Simulation summary

Stillinger-Weber (force field) predicts that trigonal HgCd5S4Se2 (P3m1) has a volume of 25.8 Å³/atom.